formula  symmetry  system  method  cell length a [Å]  c [Å]  ⟨d$_{NN}$⟩ (dopant site, 4-fold coordination) [Å]  volume change per atom [%]
Al4Se3S  P3m1  Sn substituting for Al (site 4 of 4), 6.25% Sn  PBE+D3(BJ)  3.690  16.14  2.645  -0.043